DFT results

According to MACE-MPA-0 (machine-learned potential), hcp Ta has a total energy with respect to the Cccm structure of 151.6 meV/atom.